Simulation summary

Calculations on orthorhombic lithium cadmium tin sulfide Li₂CdSnS₄ [No. 31] with r2SCAN meta-GGA yield a density of 3.40 g/cc, a signed distance to the hull of all other phases (positive above) of -10 meV atom⁻¹ and a cohesive energy (E_coh) of 3.41 eV/atom.
Calculations on half-Heusler titanium nickel stannide with r2SCAN meta-GGA yield a density of 7.27 g/cc, a signed distance to the hull of all other phases (positive above) of -144 meV atom⁻¹ and a cohesive energy (E_coh) of 4.78 eV/atom. Experimentally, it has a density of 7.14 g/cm³ (AgAsMg type, powder, X-ray density).
Calculations on rhombohedral AuSbF₆ [No. 148] with r2SCAN meta-GGA yield a density of 5.58 g/cc, a signed distance to the hull of all other phases (positive above) of 61 meV atom⁻¹ and a cohesive energy (E_coh) of 3.36 eV/atom.
Calculations on monoclinic In₃Te₂S₂ [No. 12] with r2SCAN+rVV10 yield a density of 6.00 g/cc, a signed distance to the hull of all other phases (positive above) of 73 meV atom⁻¹, a cohesive energy (E_coh) of 3.25 eV/atom and a N(EF) of 0.22 per eV per atom.
With r2SCAN meta-GGA, we obtain for La2ZnFeO6 [R-3] a density of 7.05 g/cc, a signed distance to the hull of all other phases (positive above) of -12 meV atom⁻¹ and a cohesive energy (E_coh) of 5.77 eV/atom.
With r2SCAN+rVV10, we obtain for hexagonal lutetium platinum aluminum germanide Lu₃PtAl₃Ge₂ [No. 189] a density of 9.45 g/cc, a signed distance to the hull of all other phases (positive above) of -37 meV atom⁻¹, a cohesive energy (E_coh) of 5.31 eV/atom and a N(EF) of 0.38 per eV per atom.
Calculations on orthorhombic calcium difluoride with r2SCAN meta-GGA yield a density of 3.52 g/cc, a signed distance to the hull of all other phases (positive above) of 35 meV atom⁻¹ and a cohesive energy (E_coh) of 5.49 eV/atom. As measured, CaF2 (CaF2 type, Fm-3m) has a density of 3.18 g/cm³. As measured, CaF2 (Fm-3m) has a cohesive energy of 5.36 eV per atom (heats of formation).
Calculations on orthorhombic manganese rhodium germanide MnRhGe [No. 62] with r2SCAN meta-GGA yield a density of 8.55 g/cc, a signed distance to the hull of all other phases (positive above) of 23 meV atom⁻¹, a cohesive energy (E_coh) of 4.69 eV/atom and a N(EF) of 0.26 per eV per atom.
With r2SCAN+U, we obtain for triclinic nickel tin fluoride NiSnF₄ [No. 2] a density of 5.24 g/cc and a signed distance to the hull of all other phases (positive above) of 22 meV atom⁻¹.
Calculations on EuMoO4 [I41/a] with r2SCAN+U yield a density of 6.28 g/cc, a signed distance to the hull of all other phases (positive above) of -62 meV atom⁻¹ and a N(EF) of 0.52 per eV per atom.
With HSE06 hybrid DFT, we obtain for Ba4Zr3TiO12 [P4/mmm] a density of 6.20 g/cc and a signed distance to the hull of all other phases (positive above) of 13 meV atom⁻¹.
With r2SCAN meta-GGA, we obtain for tetragonal Li-Ni-Zn compound LiNi₄Zn₈ [No. 139] a density of 7.28 g/cc, a signed distance to the hull of all other phases (positive above) of 1 meV atom⁻¹, a cohesive energy (E_coh) of 2.68 eV/atom and a N(EF) of 0.38 per eV per atom.
Calculations on monoclinic silver gold oxide AgAuO₂ [No. 14] with r2SCAN meta-GGA yield a density of 9.67 g/cc, a signed distance to the hull of all other phases (positive above) of -45 meV atom⁻¹ and a cohesive energy (E_coh) of 3.22 eV/atom.
Calculations on monoclinic lithium nickel titanium oxide Li₄Ni₃Ti₅O₁₆ [No. 8] with r2SCAN+U yield a density of 4.17 g/cc and a signed distance to the hull of all other phases (positive above) of 35 meV atom⁻¹.
Calculations on Na2Ca2Ta3O10 [I4/mmm] with r2SCAN meta-GGA yield a density of 6.21 g/cc, a signed distance to the hull of all other phases (positive above) of 73 meV atom⁻¹, a cohesive energy (E_coh) of 6.42 eV/atom and a N(EF) of 0.09 per eV per atom.
Calculations on Ge2Te3 [C2/m] with r2SCAN meta-GGA yield a density of 4.50 g/cc, a signed distance to the hull of all other phases (positive above) of 21 meV atom⁻¹ and a cohesive energy (E_coh) of 2.95 eV/atom.
Calculations on Sr7Bi3O2 [I4/mmm] with r2SCAN+rVV10 yield a density of 5.94 g/cc, a signed distance to the hull of all other phases (positive above) of 54 meV atom⁻¹, a cohesive energy (E_coh) of 3.95 eV/atom and a N(EF) of 0.31 per eV per atom.
With optB88-vdW, we obtain for rhombohedral niobium aluminum carbide Nb₅Al₂C₃ [No. 166] a density of 6.57 g/cc, a signed distance to the hull of all other phases (positive above) of -1 meV atom⁻¹ and a N(EF) of 0.35 per eV per atom.
With r2SCAN meta-GGA, we obtain for rhombohedral molybdenum(III) fluoride [No. 167] a density of 4.47 g/cc, a signed distance to the hull of all other phases (positive above) of -123 meV atom⁻¹ and a cohesive energy (E_coh) of 4.66 eV/atom. As measured, it has a density of 4.64 g/cm³ (hexagonal, 298 K).
Calculations on cubic aluminum bismuth arsenide Al₄BiAs₃ [No. 215] with r2SCAN+rVV10 yield a density of 4.54 g/cc, a signed distance to the hull of all other phases (positive above) of 60 meV atom⁻¹ and a cohesive energy (E_coh) of 3.73 eV/atom.
With r2SCAN+rVV10, we obtain for Zr8C4N3 [P4332] a density of 6.74 g/cc, a signed distance to the hull of all other phases (positive above) of -1 meV atom⁻¹, a cohesive energy (E_coh) of 7.66 eV/atom and a N(EF) of 0.27 per eV per atom.
With r2SCAN meta-GGA, we obtain for Hf2Zr2O [P4/mmm] a density of 9.99 g/cc, a signed distance to the hull of all other phases (positive above) of 55 meV atom⁻¹, a cohesive energy (E_coh) of 6.57 eV/atom and a N(EF) of 0.67 per eV per atom.
With r2SCAN meta-GGA, we obtain for tetragonal niobium sulfide Nb₃S₂ [No. 139] a density of 6.28 g/cc, a signed distance to the hull of all other phases (positive above) of 67 meV atom⁻¹, a cohesive energy (E_coh) of 5.89 eV/atom and a N(EF) of 0.35 per eV per atom.
Calculations on hexagonal Hf₅Si₃N [No. 193] with r2SCAN meta-GGA yield a density of 11.32 g/cc, a signed distance to the hull of all other phases (positive above) of -16 meV atom⁻¹, a cohesive energy (E_coh) of 6.77 eV/atom and a N(EF) of 0.30 per eV per atom.
With r2SCAN meta-GGA, we obtain for monoclinic lithium beryllium nitride LiBeN [No. 14] a density of 1.97 g/cc, a signed distance to the hull of all other phases (positive above) of -84 meV atom⁻¹ and a cohesive energy (E_coh) of 4.39 eV/atom.
With HSE06 hybrid DFT, we obtain for rhombohedral holmium scandium oxide Ho₃ScO₆ [No. 148] a density of 7.63 g/cc and a signed distance to the hull of all other phases (positive above) of -7 meV atom⁻¹.
With r2SCAN+rVV10, we obtain for β-sodium disulphide a density of 2.12 g/cc, a signed distance to the hull of all other phases (positive above) of -14 meV atom⁻¹ and a cohesive energy (E_coh) of 3.12 eV/atom. Measurements on it find a density of 2.05 g/cm³ (β, Li2O2 type).
With r2SCAN meta-GGA, we obtain for trigonal scandium copper silicide ScCu₆Si₂ [No. 164] a density of 6.76 g/cc, a signed distance to the hull of all other phases (positive above) of 61 meV atom⁻¹, a cohesive energy (E_coh) of 4.32 eV/atom and a N(EF) of 0.42 per eV per atom.
With r2SCAN meta-GGA, we obtain for monoclinic yttrium cobalt silicide Y₂CoSi₂ [No. 12] a density of 5.15 g/cc, a signed distance to the hull of all other phases (positive above) of 19 meV atom⁻¹, a cohesive energy (E_coh) of 5.23 eV/atom and a N(EF) of 0.56 per eV per atom.
Calculations on CaHf4N5 [I4/m] with r2SCAN meta-GGA yield a density of 11.47 g/cc, a signed distance to the hull of all other phases (positive above) of 44 meV atom⁻¹, a cohesive energy (E_coh) of 6.99 eV/atom and a N(EF) of 0.23 per eV per atom.
Calculations on MnFeGa2 [I4/mmm] with r2SCAN meta-GGA yield a density of 7.73 g/cc, a signed distance to the hull of all other phases (positive above) of 9 meV atom⁻¹, a cohesive energy (E_coh) of 3.57 eV/atom and a N(EF) of 0.51 per eV per atom.
Calculations on Mg3ScO4 [Cmmm] with r2SCAN meta-GGA yield a density of 3.81 g/cc, a signed distance to the hull of all other phases (positive above) of 190 meV atom⁻¹, a cohesive energy (E_coh) of 5.44 eV/atom and a N(EF) of 0.16 per eV per atom.